Simulation summary

compound & space group & system & theory & remark & surface energy [J/m²] \\
\hline
Sc$_{2}$SeS(11$\bar{2}$0) & P6$_{3}$/mmc & film thickness 9.2 Å & HSE06 & doubtful: it includes the strain energy of another functional's geometry & 1.06 \\
MgRh$_{3}$In$_{2}$(11$\bar{2}$0) & P$\bar{3}$m1 & film thickness 8.9 Å & r2SCAN & - & 1.63 \\